DFT results

YIn₃Sb₂Te₆ (space group No. 8) / GGA-PBEsol / conduction-band effective mass 0.16 m₀
MgNaTeI (space group No. 156) / r²SCAN / conduction-band effective mass 0.22 m₀
MgHg3S2Se2 (space group Fmm2) / r²SCAN / conduction-band effective mass 0.07 m₀
GaNaK₂I₄ (space group No. 10) / r²SCAN / conduction-band effective mass 0.54 m₀